Simulation summary

With r2SCAN meta-GGA, we obtain for a hydrogen interstitial next to a boron atom occupying a silicon lattice site in α-quartz silica (space group P3_221, #154) (charge 0, C1 symmetry, local vibrational mode: the highest of 7, mainly a stretch of O-H) a harmonic vibrational frequency of 3719 1/cm, a harmonic frequency with the defect's H replaced by D of 2708 1/cm and a ¹⁸O-labelled mode wavenumber in the harmonic approximation (label replacing one ¹⁶O at 0.97 Å from the H of the defect) of 3707 1/cm.

With rev-vdW-DF2, we obtain for the band of the C-H stretch of CH2 bonded to C and N (the higher in wavenumber of 2 such; one mode per cell) at the reacting site after the step Si-H* + Hf(NEtMe)4 → Si-NEtMe* + HfH(NEtMe)3 on Si(100)-(2×1), with one H on each dimer atom (1.2 nm² cell) (remark: the product may have lower forms) a harmonic frequency of 2909 1/cm.

Calculations on a silicon atom occupying a hafnium lattice site in monoclinic hafnium oxide (space group P2_1/c, #14) (charge -1, C1 symmetry, local vibrational mode: the highest of 2, mainly a stretch of O-Si) with HSE06 at r2SCAN's lattice (remark: its lab check passed, but had no case like this) yield a harmonic vibrational frequency of 876 1/cm.

With r2SCAN meta-GGA, we obtain for a germanium atom occupying a silicon lattice site next to a carbon atom occupying a silicon lattice site in beta-silicon nitride (space group P6_3/m, #176) (charge 0, Cs symmetry, local vibrational mode: the highest of 4, mostly of atoms other than the defect's C, in a phonon gap) (remark: its lab check passed, but had no case like this) a harmonic vibrational frequency of 813 1/cm, a harmonic frequency with ¹³C substituted for ¹²C at the defect C atom of 812 1/cm and a mode wavenumber in the harmonic approximation (one N 1.56 Å from the defect's C labelled as ¹⁵N rather than ¹⁴N) of 805 1/cm.